First-principles data

* G-type cerium disilicate: DFT (r2SCAN) shear modulus G 35 GPa, Young's modulus 92 GPa
* monoclinic Mg3SeS2 [Cc]: DD-RSH-CAM with spin-orbit coupling computed excess of the smallest direct bandgap over the fundamental bandgap at the DD-RSH-CAM level 0.00 eV
* orthorhombic Ga6RhFe5 [Cmmm]: DFT (r2SCAN) magnetic moment per atom 0.14 μ_B/atom
* Ba5In4Bi5 [P4nc]: r2SCAN+rVV10 crystallographic density Dx 7.13 g/cm^3, energy above the convex hull of competing phases 9 meV per atom, cohesive energy per atom 3.30 eV/atom, total DOS at the Fermi energy 0.61 per eV per atom